First-principles data

Compound & Space group & System & Theory & Remark & Result \\
\hline
Ru3Ni intermetallic & Pmmm, no. 47 & at 2.5 GPa & DFT-PBEsol & - & cell volume per atom 12.6 Å³/atom \\
Sr3BAsO3 & P63/mmc & on the lattice of Ba3BAsO3 & r²SCAN+D3(BJ)-ATM & - & CBM effective mass 0.25 m0 \\
cubic barium titanate & Pm-3m, no. 221 & - & RPBE & doubtful: it includes the strain energy of another functional's geometry & E − E(Amm2) 15.09 meV/atom \\
B2 ZrCu & - & - & DFT (LDA) & - & near-Fermi-level density of states (DOS, window half-width ≈ 0.2 eV) 1.287 states/eV per atom; mean Fermi velocity ⟨vF⟩ 3.227 10⁵ m/s \\